Simulation summary

SrRh₃Sn₂ (space group P6/mmm); r2SCAN; plasma frequency: 4.01 eV; RMS Fermi velocity: 6.22 ×10⁵ m/s; ρ·λ: 20.7 ×10⁻¹⁶ Ω m²; minimum unscreened plasma frequency: 2.38 eV; maximum plasma frequency: 6.07 eV; electrical resistivity times electron mean free path (ρ·λ) for transport along the best axis: 9.91 ×10⁻¹⁶ Ω m²
CsNaCeSe₃ (space group P2₁/m); r2SCAN+rVV10; hole mass along the b-axis: 2.4 m0; hole effective mass along a direction 3° from [101]: 5.7 m0; hole effective mass along a direction 10° from [101̄]: 18 m0
C17H16O4S2 (space group C2/c); r2SCAN + spin-orbit coupling; spin splitting ΔE_VB: 0.00 meV; valence-band linear Rashba/Dresselhaus spin-splitting coefficient: 0.00 eV Å; conduction-electron spin splitting: 0.00 meV; CB spin-splitting coefficient α: 0.00 eV Å
Cd3PCl3 (space group Pnma); r2SCAN+rVV10; average QTAIM atomic volume of Cd: 20.5 Å3; average QTAIM atomic volume of P: 27.2 Å3; average QTAIM atomic volume of Cl: 29.8 Å3